First-principles data

Q: What does GGA-PBEsol give for 21H-SiC (P3m1) (+2% biaxial strain in the (0001) plane, other dimensions held)?
A: The harmonic average of the effective mass of holes over crystal directions is 0.566 m₀, the E$_{strained}$ − E$_{unstrained}$ is 14.98 meV/atom and the mean biaxial stress (tension positive) is 11.12 GPa.
As measured, unstrained SiC (phase not stated) has a hole mass of 1 m_e (mean value).